First-principles data

When ordered Zn₀.₅Hg₀.₅S₀.₅Se₀.₅ in P3m1, #156 (-4.5% biaxial strain in (10-10), no Poisson relaxation) is calculated with r2SCAN meta-GGA, the strain energy E_s is 50.86 meV/atom and the mean biaxial stress (tension positive) is -7.762 GPa.